Q: What does r²SCAN+rVV10 give for Pbcn-phase ZrO2 with Sn substituting 37.5% of the cations (fully relaxed, single Zr20Sn12O64 SQS)?
A: The effective coordination number of Sn is 5.9, the mean bond length of Sn is 2.068 Å, the effective coordination number of Zr is 5.7, the mean bond length of Zr is 2.093 Å, the effective coordination number of O is 2.9 and the mean bond length of O is 2.083 Å.

Q: What does HSE06-D3(BJ)//r²SCAN+rVV10 give for a neutral Sn atom on Si's site in H-covered 4H-SiC(000-1) (0.98 nm² cell) (remark: its k-points omit Γ, so the gap may be too wide)?
A: The theoretical gap of the thin slab with its surface states (with Sn in the second atomic layer) is 3.70 eV, the highest occupied level of the slab (with Sn in the second atomic layer, relative to vacuum) is -4.46 eV, the lowest unoccupied level of the slab (with Sn in the second atomic layer, relative to vacuum) is -0.76 eV, the theoretical gap of the thin slab with its surface states (with Sn in the fourth atomic layer) is 3.70 eV, the highest occupied level of the slab (with Sn in the fourth atomic layer, relative to vacuum) is -4.48 eV and the lowest unoccupied level of the slab (with Sn in the fourth atomic layer, relative to vacuum) is -0.78 eV.

Task: estimate the harmonic transition-state theory on r²SCAN+rVV10//rev-vdW-DF2 result for the reaction Al(CH3CH(CH2)CH3)(N(CH3)2)* → Al(N(CH3)2)* + CH3CH(CH2)CH3* on Al-terminated Al3Ta(110) (remark: the same calculation in rev-vdW-DF2 missed its lab check on barriers).
Answer: log10 of the forward rate constant in s⁻¹ (200 °C) 0.1, log10 of the forward rate constant in s⁻¹ (300 °C) 2.2, log10 of the forward rate constant in s⁻¹ (400 °C) 3.7 and log10 of the backward rate constant in s⁻¹ (300 °C, per site at unit coverages) 10.9

Q: What does r²SCAN with HSE06 band edges give for an arsenic interstitial in PZT 50/50 (R3m) (growth conditions chosen to minimise the dopant's formation energy, As chemical potential -0.07 eV referenced to the element) (remark: a lower state may be missing; not checked against measurements)?
A: The formation energy with Fermi level at valence band top (charge -2) is 10.75 eV and the formation energy with Fermi level in mid gap is 3.28 eV.

Q: What does PBEsol give for the antipolar Pbca phase of HfO2 with Pb substituted on 9.38% of the cation sites and 4.69% of the O sites vacant for charge compensation (fully relaxed, single Hf29Pb3O61 SQS) (remark: not checked against measurements)?
A: The shortest edge of the pseudocubic cell is 5.028 Å, the middle edge of the pseudocubic cell is 5.124 Å and the longest edge of the pseudocubic cell is 5.258 Å.

Q: What does PBEsol give for yttrium-doped tetragonal ZrO2 (P42/nmc) with a dopant cation fraction of 6.25%, compensating oxygen vacancies at a site fraction of 1.56% and the dopants filling neighboring cation planes one by one along the polar phase's c direction (no applied stress or strain, modeled with a Zr30Y2O63 cell)?
A: The shortest edge of the pseudocubic cell is 5.083 Å, the middle edge of the pseudocubic cell is 5.088 Å and the longest edge of the pseudocubic cell is 5.162 Å.

Task: estimate the optB88-vdW//rev-vdW-DF2 result for the reaction Ru(CH3)Cp(CO)* → RuCp(CO)* + CH3* on Ru(0001) (remark: this method puts whole depositions too far uphill).
Answer: reaction energy (each species adsorbed separately) -0.75 eV

Q: What does r²SCAN+rVV10//rev-vdW-DF2 give for the reaction SiFI2* → SiI2* + F* on Si-terminated TaSi2(10-12) (remark: not checked against measurements)?
A: The reaction energy (each species adsorbed separately) is 0.27 eV.

Task: estimate the r²SCAN-D4/SMD//B3LYP-D4 result for the Ta-O bond-breaking step in wet etching of Ta2O5 (modeled by the TaO(OH)2-OTaO(OH)2 cluster) by liquid water (microsolvated by 3 additional waters, hydrolysis in pure water) (remark: this method missed its lab check; includes the metal's uptake of water; the metal may hold too few waters; forms with a further bridge, which can be much lower, were left out).
Answer: Gibbs energy of the reactant complex relative to the separated reactants (25 °C) -71.3 kJ/mol, Gibbs energy of the transition state relative to the separated reactants (Ta-O breaks, 25 °C) -8.0 kJ/mol and Gibbs energy of the product complex relative to the separated reactants (25 °C) -53.1 kJ/mol

Q: What does r²SCAN+rVV10 give for the reaction O(surface) + F2(g) → 2 F(surface) + 1/2 O2(g) on initially bare amorphous InGaZnO4, after replacing 3.4 O per nm² by 2 F each (1.16 nm² cell) (remark: not checked against measurements; a rebuilt layer, which a real surface needn't reach; one patch of a glass that a learned potential made)?
A: The mean reaction energy (from zero up to this coverage) is -5.20 eV.

Q: What does r²SCAN+rVV10 give for the ligand transfer O* + CCl4 → O-CCl3* + Cl*, which hands Cl to a top Hf atom (originally bonded to 6 O) on bare (-111) surface of monoclinic HfO2 (1.31 nm² slab cell) (remark: the ligand ends on another atom)?
A: The zero-point correction to the reaction energy (from the separated reactants to the product) is 0.05 eV.

Q: What does transition-state theory on r²SCAN+rVV10 give for the reaction HfCp(NMe2)3 → Hf(C5H5)(NMe2)2* + NMe2* (HfCp(NMe2)3 = (cyclopentadienyl)tris(dimethylamido)hafnium) at a full inhibitor layer of butanal (bound by butanal → C4H7O* + ½ H2; 4.0 per nm²) on clean W(110) surface (1.48 nm² surface unit cell, gas-phase pressure of 10 Pa) (remark: not checked against measurements; from a constrained structure, not a true saddle; the inhibitors move aside, over an unknown barrier; with estimated vibrations)?
A: The log10 of the prefactor of the reaction from the adsorbed state in s⁻¹ (250 °C) is 8.2 and the log10 of the rate constant of the reaction from the adsorbed state in s⁻¹ (250 °C) is -26.8.